Simulation summary

When AlEt3 adsorbed on amorphous HfO2 with 6.7 OH per nm² (molecular adsorbate, areal density 0.84 nm⁻²) is calculated with RPBE-D3//r2SCAN+rVV10 (remark: not checked against measurements; one small patch, and a learned potential made the glass; counts from the monomer, though the vapour can be largely dimers), the adsorption energy, negative when adsorption is favourable is -1.71 eV. We ran r2SCAN+rVV10 in VASP on AlMe2(OiPr) adsorbed on bare anatase TiO2(101) (molecular adsorbate, areal density 0.86 nm⁻²) (remark: not checked against measurements; counts from the monomer, though the vapour can be largely dimers) and found that its adsorption energy, negative when adsorption is favourable is -2.70 eV.